Calculated properties

Task: estimate the PET-MAD-S 1.6 (machine-learned potential) result for Sb substituting for Au in TiAu4 (C2/m) (1 in 24).
Answer: substitution energy 1.00 eV

Q: What does PBEsol give for a (110) slab of Y4PtIn3 (thickness t ≈ 10 Å (ordered-cell indices))?
A: The lattice constant a is 4.964 Å, the lattice constant b is 15.79 Å, the mean distance to the nearest neighbour is 3.063 Å and the height between the outermost atoms is 7.696 Å.

Q: What does HSE06+D3 give for a 2D slab of ZrBrCl (P21/m, no. 11) (2L)?
A: The ionization energy is 4.80 eV.

Q: What does HSE06 give for the (100) surface of Tl4InBr5 (I4/m) (10.3 Å film)?
A: The computed smallest direct gap is 3.119 eV.

Q: What does vdW-DF3-opt2 give for Pt substituting for Ir (Pt_Ir) in Ir2Rh7 (P-31m, no. 162) (1 out of 6)?
A: The density of states within about 0.4 eV of the Fermi level is 1.312 states/eV per atom.

Q: What does HSE06 give for Zn substituting for Ga (Zn_Ga) in perovskite YGaO3 (Pnma, no. 62) (1 out of 8)?
A: The substitution energy is 3.60 eV.

Task: estimate the B3PW91 result for a neutral vacant Hg site (Va_Hg) (site 2 of 2) in PbCd2Hg2Se5 (P1, no. 1) (30-atom host supercell).
Answer: computed widest gap near the Fermi level 1.203 eV

Q: What does BEEF-vdW give for Ti2Ga (I4/mmm, no. 139)?
A: The density of states within about 0.4 eV of the Fermi level is 0.846 states/eV per atom.

Task: estimate the PBEsol result for a (101)-oriented surface of LaIn6 (P4/nbm, no. 125) (7.8 Å thick).
Answer: surface energy 0.70 J/m2

Task: estimate the r2SCAN result for a neutral vacant Al site (Va_Al) (next to 5 Al, 8 Fe and 1 Ta) in TaFe4Al3 (P4/mmm, no. 123) (32-atom host supercell) (remark: doubtful: the cells may be in different spin or electronic states, so their differences needn't come from the stated change).
Answer: density of states within about 0.4 eV of the Fermi level 0.619 states/eV per atom, spin polarisation near the Fermi level -35.67 % and net spin moment of the cell 18.25 μB

Q: What does r²SCAN+D4 give for Sr2Ca2SbBiO (I4mm)?
A: The computed widest gap near the Fermi level is 1.153 eV and the computed gap between filled and empty levels is 1.153 eV.

Q: What does HSE06 give for a (001)-oriented surface of Al5Se8 (F-43m, no. 216) (5.2 Å thick)?
A: The work function is 6.11 eV.

Q: What does r2SCAN give for a neutral vacant Ru site (Va_Ru) in MgRuAs (Pnma, no. 62) (24-atom host supercell)?
A: The mean outward shift of the defect site's first shell of neighbours is -0.034 Å and the largest shift of a host atom is 0.169 Å.

Q: What does PET-OMat-S+D3(BJ) (machine-learned potential) give for a neutral In-on-Ga antisite (site 3 of 3) in InGa5P6 (P-4m2) (24-atom cell, from the pure elements)?
A: The defect formation energy is 0.57 eV.

Q: What does PET-OMAD-S+D3(BJ) (machine-learned potential) give for a (100)-oriented surface of ordered Cd0.2Hg0.8Te (I-4m2, no. 119) (6.9 Å thick)?
A: The surface energy is 0.41 J/m2.

Q: What does WC give for Ag5Cu3 (I4mm, no. 107)?
A: The density of states within about 0.2 eV of the Fermi level is 0.252 states/eV per atom.

Q: What does SCAN give for Sb substituting for Mg (Sb_Mg) in Mg2TeO5 (C2/c, no. 15) (1 out of 12)?
A: The net spin moment of the cell is 1 μB and the largest spin moment on one atom is 0.223 μB.

Q: What does revTPSS give for a (100)-oriented surface of MgPb4S4Se (Imm2, no. 44) (8.1 Å thick)?
A: The ionization energy is 4.53 eV.

Q: What does SCAN+rVV10 give for a neutral vacant In site (Va_In) in a sheet of InSbSSe2 (relative to the pure elements, supercell of 35 atoms) (remark: doubtful: it includes the strain energy of another functional's geometry)?
A: The defect formation energy is 3.85 eV.

Task: estimate the HSE12s result for LaNiCu11 (P-1).
Answer: density of states within about 0.4 eV of the Fermi level 0.261 states/eV per atom

Task: estimate the PBEsol result for a (0001) slab of V3Ru2Fe2 (thickness ≈ 12 Å, indices referred to the ordered cell, Cu substituted for the outermost Fe).
Answer: density of states within about 0.2 eV of the Fermi level 1.058 states/eV per atom, spin polarisation near the Fermi level -2.76 % and largest spin moment on one atom 1.823 μB

Task: estimate the AM05 result for a neutral Au-on-Cd antisite (Au_Cd) in RbAuCdS2 (Pcca, no. 54) (40-atom host supercell).
Answer: net spin moment of the cell 0.979 μB and largest spin moment on one atom 0.262 μB

Q: What does PBEsol give for a neutral Sn vacancy (next to 4 S and 2 Se) in a sheet of SnSSe (24-atom cell)?
A: The computed widest gap near the Fermi level is 0.476 eV and the computed gap between filled and empty levels is 0.476 eV.

Q: What does r²SCAN+SOC give for the (100) surface of PtPd5 (C2/m) (9.0 Å film)?
A: The work function is 5.31 eV.

Task: estimate the HSE06 result for Ti4Au4Al3In (Imm2, no. 44).
Answer: energy of formation -0.45 eV/atom

Q: What does N12 give for CaNi2O5 (Pmmn)?
A: The density of states within about 0.4 eV of the Fermi level is 0.454 states/eV per atom, the spin polarisation near the Fermi level is -9.57 % and the largest spin moment on one atom is 0.574 μB.

Q: What does BEEF-vdW give for a (100)-oriented surface of SrZn3 (C2/m, no. 12) (10.6 Å thick)?
A: The density of states within about 0.4 eV of the Fermi level is 0.536 states/eV per atom.

Task: estimate the PBEsol result for Ca2Pd6Si (R-3m, no. 166).
Answer: lattice constant a 5.923 Å, lattice constant c 15.14 Å, density 8.085 g/cm³, mean distance to the nearest neighbour 2.444 Å and shortest distance between two atoms 2.293 Å

Q: What does HSE06 give for AgCoF4 (Cmmm, no. 65) (remark: not the ground state)?
A: The largest spin moment on one atom is 3.241 μB.

Task: estimate the HSE06 result for P substituting for As (P_As) (next to 2 As and 8 V) in V5As3 (C2/c, no. 15) (1 out of 12).
Answer: substitution energy -1.15 eV

Q: What does PET-OMat-S (machine-learned potential) give for Zr8C3N2 (C2/m, no. 12)?
A: The shear modulus (Hill average) is 90.86 GPa, the Young's modulus (Hill average) is 228.0 GPa, the Poisson's ratio (Hill average) is 0.255, the longitudinal speed of sound in a polycrystal is 6.525 km/s, the transverse speed of sound in a polycrystal is 3.743 km/s and the elastic Debye temperature is 495.1 K.

Q: What does r2SCAN give for HgB2SnO6 (R-3, no. 148)?
A: The elastic constant C33 is 146.1 GPa, the elastic constant C44 is 23.67 GPa, the Poisson's ratio (Hill average) is 0.367, the longitudinal speed of sound in a polycrystal is 5.543 km/s, the transverse speed of sound in a polycrystal is 2.542 km/s and the elastic Debye temperature is 382.2 K.